Simulation summary

Compound & Space group & System & Method & Remark & Result & measured \\
\hline
tetragonal TaNb2Al & P4/mmm & (110)-oriented surface, film thickness 4.8 Å & r²SCAN & - & surface energy γ 2.21 J/m2 & - \\
monoclinic Hf4ZrC2N3 & C2/m & - & GGA-PBEsol & - & mean atomic volume 11.8 Å³ per atom & - \\
cubic Sc6ZrS8 & Fm-3m & Se atom occupying a S lattice site (Se_S) (6-fold site), 1 out of 32 & BLYP & - & average DOS within approximately ±0.4 eV of the Fermi level 0.549 states/eV per atom & - \\
orthorhombic Ti5Cu & Cmmm & (100)-oriented surface, film thickness 6.0 Å & HSE & doubtful: it includes the strain energy of another functional's geometry & surface energy γ 1.88 J/m2 & - \\
monoclinic Hf8C3N4 & C2/m & Sn atom occupying a Hf lattice site (Sn_Hf) (next to 1 C and 4 N), 1 out of 16 & r2SCAN+D3(BJ) & - & substitutional energy 5.27 eV & - \\
orthorhombic CaFeGaO4 & Cmcm & vanadium atom occupying a Fe lattice site, 1 out of 6 & r²SCAN & - & unit-cell parameter a 6.083 Å; lattice constant b 9.266 Å; lattice parameter c 6.425 Å; average bond length at the dopant site (4 nearest neighbors) 1.806 Å; relative change in volume per atom 0.101 % & - \\
Sr3CuSn3 & P-1 & - & r²SCAN & - & average DOS within approximately ±0.4 eV of the Fermi level 0.314 states/eV per atom & - \\
wurtzite-derived Mg2SbN3 & - & - & HISS+SOC & - & theoretical Eg (direct) 3.562 eV & - \\
tetragonal Y5Bi4S & I4/m & (001)-oriented surface, film thickness 9.2 Å & GGA-PBEsol & - & average DOS within approximately ±0.2 eV of the Fermi level 0.303 states/eV per atom & - \\
trigonal magnesium orthosilicate (Mg2SiO4) & P-3m1 & Zn atom occupying a Si lattice site (Zn_Si), 1 out of 6 & GGA-PBEsol & - & net spin magnetic moment per cell 2 μ_B; largest on-site spin moment 0.407 μ_B & - \\
rhombohedral CdHg3Se3Te & R3m & - & PET-OMAD-S (machine-learned potential) & - & mean atomic volume 30.1 Å³ per atom & - \\
rhombohedral ordered Mg0.2Cd0.8Te & R3m & (11-20)-oriented surface, film thickness 4.6 Å & MACE-MPA-0+D3(BJ) (machine-learned potential) & - & surface energy γ 0.33 J/m2 & - \\
Fe2Pt6Ni & Fmmm & - & HSEsol & - & net magnetic moment μ 1.16 Bohr magnetons per atom & - \\
orthorhombic barium manganese fluoride (BaMnF4) & Cmc2_1 & (010)-oriented surface, film thickness 7.5 Å & r2SCAN+rVV10 & not the ground state & largest on-site spin moment 4.354 μ_B & - \\
orthorhombic Ru3CuAl4 & Pmmm & neutral Al-on-Ru antisite (Al_Ru) (8-fold site), periodic cell with 32 atoms & GGA-PBEsol & - & average DOS within approximately ±0.4 eV of the Fermi level 0.319 states/eV per atom & - \\
orthorhombic calcium metasilicate (CaSiO3) & Cmcm & - & GGA-PBEsol & - & K0 202 GPa & CaSiO3 (perovskite, Pm-3m): bulk modulus = 246 GPa (third-order Birch-Murnaghan fit, X-ray diffraction compression) \\
BiAs3S6 & P21/m & - & HSE12 & - & effective mass of electrons 0.44 m0 & - \\
tetragonal BaCuCrAs2 & I-4m2 & neutral Cr vacancy (V_Cr), relative to the pure elements, supercell of 25 atoms & GGA-PBEsol & - & defect formation enthalpy ΔHf 0.24 eV & - \\
trigonal TiSn3S6Se2 & P-3m1 & - & HSE06+D3(BJ) & - & theoretical widest gap in the density of states around EF 1.171 eV; theoretical occupied-unoccupied gap 1.171 eV & - \\
orthorhombic NiPt3TiSi3 & Cmm2 & - & r²SCAN & - & average DOS within approximately ±0.4 eV of the Fermi level 0.499 states/eV per atom & - \\
ZrAuIn & P63/mmc & - & OFR2 & doubtful: it includes the strain energy of another functional's geometry & ΔHf -0.47 eV per atom & - \\
monoclinic Al3PAs2 & Pm & Te atom occupying a P lattice site (Te_P) (site 1 of 2), 1 out of 8 & HSE & doubtful: it includes the strain energy of another functional's geometry & substitutional energy 1.60 eV & - \\
orthorhombic La4Pt3Ni & Pmm2 & - & r²SCAN & - & average DOS within approximately ±0.4 eV of the Fermi level 0.732 states/eV per atom & - \\
tetragonal Na2PdH4 & I4/mmm & Fe atom occupying a Pd lattice site (Fe_Pd), 1 out of 4 & r2SCAN+rVV10 & - & net spin magnetic moment per cell 2 μ_B; largest on-site spin moment 1.742 μ_B & - \\
hexagonal Sc3RhAl3Si2 & P-62m & (10-10)-oriented surface, film thickness 5.7 Å & GGA-PBEsol & - & work function φ 3.60 eV & - \\
tetragonal Rh3BSn & P4/mbm & - & r2SCAN+SOC & - & average DOS within approximately ±0.2 eV of the Fermi level 0.306 states/eV per atom & - \\
cubic Ni3Bi2Se2 & I2_13 & Te atom occupying a Se lattice site (Te_Se), 1 out of 8 & r2SCAN+SOC & doubtful: it includes the strain energy of another functional's geometry & substitutional energy 0.68 eV & - \\
SrGaN & P4/nmm & (100) surface, 7.5 Å film & WC & - & work function φ 2.26 eV & - \\
trigonal ordered Ge0.5Si2.5C & P3m1 & P atom occupying a C lattice site (P_C) (next to 4 Si), 1 out of 8 & MS-PBEl & doubtful: it includes the strain energy of another functional's geometry & substitutional energy -0.77 eV & - \\
tetragonal GaB4As4Sb & I-4 & - & HSE & - & mean atomic volume 16.0 Å³ per atom & - \\
monoclinic CuAu3In5Sn3 & Cm & - & GGA-PBEsol & - & average DOS within approximately ±0.4 eV of the Fermi level 0.337 states/eV per atom; mixing energy relative to Au4In5Sn3 and Cu4In5Sn3 in the I-42m structure 4.447 meV/atom & - \\
Sc3Ni7B2 & C2/m & Ag substituting for Ni (site 3 of 3), 1 in 21 & HSE & - & average DOS within approximately ±0.4 eV of the Fermi level 0.416 states/eV per atom & - \\